According to r2SCAN, In4BiP3 in No. 74 has an energy of mixing from InBi and InP in the P42/mnm structure of 59.15 meV/atom.
According to PBEsol, In8Bi3P5 in No. 5 (remark: doubtful: the cell and its end members may not have kept one structure) has an energy of mixing from InBi and InP in the P42/mnm structure of 72.45 meV/atom.